{"formula": "polar orthorhombic (Pca21) ZrO2 with La on 6.25% of the cation sites and compensating vacancies on 1.56% of the O sites", "case": "clamped to the polar phase's (111) plane at +3% biaxial strain, in its own lowest orientation, one quasi-random Zr30La2O63 cell", "xc": "r2SCAN+rVV10", "remark": "not checked against measurements", "ΔE relative to the m-phase film [meV per formula unit]": 42.2}
{"formula": "aluminum-doped ZrO2, antipolar orthorhombic phase (Pbca), 12.5% of cation sites doped, 3.12% of oxygen sites vacant as compensation", "case": "clamped to the polar phase's (001) plane at 0% biaxial strain, in its own lowest orientation, one quasi-random Zr28Al4O62 cell", "xc": "r2SCAN+rVV10", "remark": "not checked against measurements", "ΔE relative to the m-phase film [meV per formula unit]": 56.1}